First-principles data

InNiRbBr6 in P312
functional: r2SCAN+U+rVV10
computed minimum direct band gap: 3.12 eV

PdIrZr3 in Cmcm
functional: r2SCAN meta-GGA
stiffness coefficient c44: 39.5 GPa
stiffness coefficient c55: 39.4 GPa
stiffness coefficient c66: 36.7 GPa